DFT results

When ordered Ba0.5Sr0.5TiSn2O6 [I4mm] (+2% biaxial strain in the (001) plane, other dimensions held) is calculated with r2SCAN, the calculated direct gap Eg,dir is 1.880 eV.
When Cd2Hg4S3Se3 [P3m1] is calculated with HSE12s, the calculated direct gap Eg,dir is 0.520 eV.
When KLaHf2O6 [Amm2] is calculated with LDA, the calculated direct gap Eg,dir is 3.638 eV.
We ran DD-r²SCANH on Sr2Cu2MgO2Se2 [I4/mmm] (at 16 GPa) and found that its calculated direct gap Eg,dir is 3.392 eV.